First-principles data

formula, space group, method, remark, result
Hf2Ti2BiSb, #107, HSE03, -, average volume per atom 20.7 Å3/atom
HfTi3Zn2, #99, vdW-DF-cx, -, density of states within about 0.2 eV of the Fermi energy 0.964 states/eV per atom
PdNi2Ga, P4/mmm, mBEEF, -, enthalpy of formation -0.38 eV per atom
CuBC4N4, #215, DFT-HSE06, without LO-TO splitting, maximum zone-center phonon frequency (no LO-TO splitting) 2369 1/cm